compound & method & remark & thermochemical threshold at 0 K [eV] \\
\hline
gas-phase electron-impact dissociative ionization Co(CO)2(NO)(OH2) + e⁻ → H2O⁺ + Co(CO)2(NO) + 2e⁻ & B2GP-PLYP-D3(BJ)//ωB97X-D3(BJ) & not checked against measurements & 13.04 \\
dissociative ionization of gaseous P(OH) to P + OH⁺ + 2 e⁻ by electron impact & B2GP-PLYP-D3(BJ)//ωB97X-D3(BJ) & not checked against measurements & 16.63 \\
gas-phase dissociative electron attachment e⁻ + SbMe → Sb + CH3⁻ & B2GP-PLYP-D3(BJ)//ωB97X-D3(BJ) & not checked against measurements & 2.07 \\
Fe(PF3)⁺ + PF3 + 2e⁻ channel in electron ionization of gas-phase Fe(PF3)2 & PBE0-D3(BJ)//ωB97X-D3(BJ) & not checked against measurements & 7.62 \\
gas-phase electron-impact dissociative ionization e + GeCl(NH2)3 → Ge(NH2)3⁺ + Cl + 2e & r2SCAN-D4//ωB97X-D3(BJ) & not checked against measurements & 10.35 \\
gas-phase dissociative ionization e⁻ + ZnMe(CH2tBu) → ZnMe + CH2tBu⁺ (rearranged) + 2 e⁻ & B2GP-PLYP-D3(BJ)//ωB97X-D3(BJ) & not checked against measurements & 9.43 \\
gas-phase electron-impact dissociative ionization e + TaCl5(PH3) → TaCl4(PH3)⁺ + Cl + 2e & PBE0-D3(BJ)//ωB97X-D3(BJ) & not checked against measurements & 10.43 \\
electron ionization of gaseous PtCl with loss of a neutral chlorine atom to leave Pt⁺ + 2e⁻ & PBE0-D3(BJ)//ωB97X-D3(BJ) & not checked against measurements & 12.33 \\
dissociative electron attachment to gas-phase FeOF yielding O⁻ and FeF & ωB97M-V//ωB97X-D3(BJ) & not checked against measurements; unsure, as CCSD(T) disagrees; a ground state's spin is unsure & 2.77 \\
dissociative electron attachment to gas-phase ReF4 yielding F⁻ and ReF3 & PBE0-D3(BJ)//ωB97X-D3(BJ) & not checked against measurements & 1.45 \\
the gas-phase ion-pair formation e⁻ + Ir(CO)(NH3) → Ir(NH3)⁻ (as loosely held pieces) + CO⁺ + e⁻ & B2GP-PLYP-D3(BJ)//ωB97X-D3(BJ) & not checked against measurements & 16.97 \\
I⁺ fragment ion production via e⁻ + RuOI2 → RuOI + I⁺ + 2e⁻ in the gas phase & ωB97M-V//ωB97X-D3(BJ) & not checked against measurements; includes a large, rough spin-orbit shift; a ground state's spin is unsure & 12.57 \\